Computed values

hexagonal Dy3Ir2Ni3 [P6_3/mmc, #194] / DFT (PBE) / formation energy per atom -0.55 eV/atom
SiGe [I-4m2] / DFT (PBEsol) / formation energy per atom 0.23 eV/atom
tetragonal NaLiFe2Bi2 [P4mm, #99] / MACE-MPA-0 (machine-learned potential) / formation energy per atom 0.08 eV/atom
Zn7S4Se3 [R3m] / PET-OMAD-S+D3(BJ) (machine-learned potential) / formation energy per atom -0.75 eV/atom